Computed values

clean InAs(001)-β2(2×4), reaction HCl(g) → Cl* + H* (dissociative adsorption) at the two atoms of one dimer (bare As and bare As), the dimer is a top one, 2.96 nm² cell / r2SCAN+rVV10 (remark: not checked against measurements) / adsorption energy before reaction (negative if bound): -0.35 eV / reaction energy (from the separated reactants to the product): 0.50 eV
the gas-phase protolysis Ru(Me-amd)2(CO)2 + CH3OH → Ru(Me-amd)(CH3O)(CO)2 + HMe-amd, HMe-amd: N,N'-dimethylacetamidine, Me-amd: N,N'-dimethylacetamidinate / ωB97X-D3(BJ) / H-N distance (new bond in the second product): 1.00 Å / H-N Mayer bond order (new bond in the second product): 0.97
diamond cubic Si (Fd-3m), Bi on Si's site, charge 0, spin 1/2, about Td symmetry, nucleus: Si with 3 Si at 2.33 Å and 1 Bi at 2.63 Å, with the most spin, mean of 4 alike / DD-PBE0 on HSE06 geometries (remark: the cell is far too small for this state; the isotropic part lacks core polarization) / isotropic ²⁹Si hyperfine coupling a: -2.85 MHz / axial ²⁹Si hyperfine coupling b (A∥ = a + 2b): -5.01 MHz
CH3 adsorbed on (CH3)3CN-precovered Mo(110) with 2.9 (CH3)3CN per nm², surface cell area 1.75 nm² / r2SCAN+rVV10//rev-vdW-DF2 (remark: the same calculation in rev-vdW-DF2 missed its lab check on clean surfaces) / adsorption energy (negative if bound): -2.48 eV
F-43m InSb host with zinc incorporated at 1.56% of the indium lattice positions (2.3×10²⁰ cm⁻³), periodic dopant array, charge state q = 0, cell fixed to the undoped r2SCAN+rVV10 lattice, no SOC / TASK on r2SCAN geometries (remark: not checked against measurements) / dopant scattering potential for holes (rms matrix element times cell volume, between states 0.42 Å⁻¹ apart and 0.18 eV from the band edge): 40 eV Å³
zinc monoxide, rhenium dopant on a zinc site, charge +3, spin 1, about C3v symmetry, nucleus: Zn with 4 O at 1.90 to 2.23 Å, 3.11 Å from the atom with the most spin, mean of 3 alike / DD-PBE0 on HSE06 geometries (remark: the isotropic part lacks core polarization) / isotropic ⁶⁷Zn hyperfine coupling a: 10.3 MHz / axial ⁶⁷Zn hyperfine coupling b (A∥ = a + 2b): 0.35 MHz
NiSi(010) (clean surface, Pnma indexing, b = shortest axis), surface Ni atom (bonded to 5 Si, and to Al of the adsorbate; 0.2 Å below the adsorbate-free surface's top heavy atom) beside intact adsorbed AlMe2(OiPr), 0.44 nm⁻² coverage / r2SCAN on r2SCAN+rVV10 geometries (remark: the thin slab distorts; the surface is metastable, as it has a lower form; at best metastable, as a reacted form is lower) / Bader charge of Ni (ground state): -0.76 e / Bader charge of Ni (with the core hole, counting its charge): -0.36 e
an extra Ag atom in amorphous HfSiO4, charge 0, mean over cells / HSE06 on r2SCAN geometries (remark: not checked against measurements; a learned potential made the glass; charge or spin leaves the guest in some cells) / barrier to migrate 10 Å from its lowest site: 1.25 eV